Compound & Space group & Method & Remark & Result \\
\hline
Rb$_3$KCu$_2$F$_9$ & No. 164 & r2SCAN & - & distance to the next valence band of its spin 0.96 eV \\
CaLaPdGe$_2$ & No. 12 & r2SCAN & - & states at the Fermi level 0.47 per eV per atom \\
AgBiSbS4 & Imma & r2SCAN+rVV10 & - & plasma frequency 1.94 eV; rms Fermi velocity 2.92 ×10⁵ m/s; resistivity times mean free path 40.1 ×10⁻¹⁶ Ω m²; lowest plasma frequency 1.78 eV; highest plasma frequency 2.07 eV; resistivity times mean free path along best axis 37.2 ×10⁻¹⁶ Ω m² \\
NaFeW2O8 & P2/c & r2SCAN+U shifted to the HSE06 gap & - & refractive index at 589 nm (along b) 2.16; refractive index at 589 nm (at 17° from c) 2.24; refractive index at 589 nm (at 17° from a) 2.25 \\
Sr$_3$In$_9$Ga$_2$ & No. 71 & r2SCAN & metallic, and in good metals electrons carry most of the heat & bulk over shear modulus 2.54; longitudinal sound speed 3.18 km/s; transverse sound speed 1.62 km/s; mean sound speed 1.81 km/s; Debye temperature 179 K; minimum lattice thermal conductivity 0.40 W/(m K) \\
NaSrSmCl$_6$ & No. 163 & r2SCAN+rVV10 shifted to the HSE06 gap & - & refractive index at long wavelengths 1.68; electronic permittivity 2.81; refractive index at 589 nm 1.70; birefringence at long wavelengths 0.013; birefringence at 589 nm 0.013; Abbe number 42 \\
Pd$_3$PtCu$_6$ & No. 11 & r2SCAN & - & mean Bader charge (Pd) -0.28 e; mean Bader charge (Pt) -0.55 e; mean Bader charge (Cu) 0.23 e \\
Ag$_2$ZnAlSe$_4$ & No. 82 & r2SCAN+rVV10 & - & mean interband ε2 from 800 to 2500 nm 5.3 \\